Calculated properties

r²SCAN+rVV10 run on wurtzite ZnO doped with 16.7% Co on the cation sites, zero stress, one Zn40Co8O48 special quasirandom structure (SQS) (remark: not checked against measurements) finished: a-axis lattice constant = 3.226 angstrom, unit-cell edge c = 5.196 angstrom
r²SCAN+rVV10 run on perovskite SrZrO3 with 1 Zn and 2 Nb both substituting for Zr per 8 formula units, minimum-energy configuration among those sampled, fully optimized, P-1 symmetry, a ≤ b ≤ c in pseudocubic notation (remark: not checked against measurements) finished: a-axis lattice constant = 4.054 angstrom, cell parameter along the b axis = 4.063 angstrom, cell parameter along the c axis = 4.069 angstrom, V per formula unit = 67.02 Å3, average bond angle at the anions bridging octahedra = 158.0 deg, maximum deviation of the cell angles from 90° = 0.2 deg
PBEsol run on wurtzite ZnO with Co on 4.17% of the cation sites, stress-free, one quasi-random Zn46Co2O48 cell (remark: not checked against measurements) finished: a-axis lattice constant = 3.228 angstrom, unit-cell edge c = 5.214 angstrom
LDA run on polar orthorhombic (Pca21) HfO2 with Y on 6.25% of the cation sites and Mo on 3.12% of the cation sites, zero stress, one Hf29Y2MoO64 special quasirandom structure (SQS) (remark: not checked against measurements) finished: a-axis lattice constant = 5.193 angstrom, unit-cell edge b = 4.992 angstrom, unit-cell edge c = 5.012 angstrom
r²SCAN+rVV10 run on GaN in the flat-layer P6_3/mmc-type hexagonal structure (planarity imposed), with Be on 8.33% and Ti on 8.33% of cation sites, zero stress, one Ga40Be4Ti4N48 special quasirandom structure (SQS) (remark: not checked against measurements) finished: a-axis lattice constant = 3.271 angstrom, unit-cell edge c = 4.706 angstrom
r2SCAN run on AlN in the flat-layer P6_3/mmc-type hexagonal structure (planarity imposed), with Ca on 4.17% and Sn on 4.17% of cation sites, zero stress, one Al44Ca2Sn2N48 special quasirandom structure (SQS) (remark: not checked against measurements) finished: a-axis lattice constant = 3.336 angstrom, unit-cell edge c = 4.221 angstrom
RPBE run on CuZn in Pm-3m finished: cell parameter a = 3.002 angstrom [experiment: a = 2.951 Å (CsCl type (B2))]
r2SCAN run on Pr-doped polar orthorhombic Hf0.5Zr0.5O2 (Pca2₁) with Pr on 6.25% of cation sites and charge-compensating vacancies on 1.56% of O sites, zero stress, one Hf15Zr15Pr2O63 special quasirandom structure (SQS) (remark: not checked against measurements) finished: a-axis lattice constant = 5.294 angstrom, unit-cell edge b = 5.076 angstrom, unit-cell edge c = 5.118 angstrom